First-principles data

| crystal | symmetry | system | method | result |
|---|---|---|---|---|
| Ga3Al5N8 | C222 | under uniaxial strain of +0.75% in the [100] direction | hybrid DFT (HSE06) | maximum first-shell Ga–neighbour separation r_max 2.095 Å; average transverse strain -0.137 % |
| GaY | Cmcm | under uniaxial strain of -2% in the [100] direction | DFT (r2SCAN) | maximum first-shell Ga–neighbour separation r_max 2.607 Å; average transverse strain 0.561 % |
| Ga3CuAgNi3 | Pmm2 | (100)-plane biaxial strain: -1.5% | DFT (r2SCAN) | maximum first-shell Ga–neighbour separation r_max 2.789 Å; out-of-plane strain normal to (100) 1.853 % |
| Sr2GaP2O8F2 | P21/c | +0.75% biaxial strain in the (001) plane | DFT (r2SCAN) | maximum first-shell Ga–neighbour separation r_max 1.976 Å; out-of-plane strain normal to (001) -0.623 % |
| Sc3GaAl4N8 | Cm | -1% biaxial strain in the (010) plane | hybrid DFT (HSE06) | maximum first-shell Ga–neighbour separation r_max 2.018 Å; out-of-plane strain normal to (010) 0.834 % |
| GaCu2Ni3 | Cmmm | under uniaxial strain of +2% in the [001] direction | DFT (r2SCAN) | maximum first-shell Ga–neighbour separation r_max 2.589 Å; average transverse strain -0.885 % |
| AlGa4Sb5 | Cm | under uniaxial strain of +0.75% in the [0001] direction | DFT (r2SCAN) | maximum first-shell Ga–neighbour separation r_max 2.672 Å; average transverse strain -0.141 % |
| YScGaN3 | Imm2 | - | DFT (r2SCAN) | maximum first-shell Ga–neighbour separation r_max 2.348 Å |
| W4CuAgGa2 | Pm | +3% biaxial strain in the (001) plane | DFT (r2SCAN) | maximum first-shell Ga–neighbour separation r_max 3.276 Å; out-of-plane strain normal to (001) -2.994 % |
| Y3GaSe4S2 | P1 | +2.4% biaxial strain in the (001) plane | DFT (r2SCAN) | maximum first-shell Ga–neighbour separation r_max 2.440 Å; out-of-plane strain normal to (001) -2.040 % |
| Ga2NiS4 | C2/m | (001)-plane biaxial strain: -1.5% | rev-vdW-DF2 | maximum first-shell Ga–neighbour separation r_max 2.327 Å; out-of-plane strain normal to (001) 0.857 % |
| Ga2Na2SeTe3 | Fmm2 | (010)-plane biaxial strain: -1.2% | DFT-PBEsol | maximum first-shell Ga–neighbour separation r_max 2.648 Å; out-of-plane strain normal to (010) 0.738 % |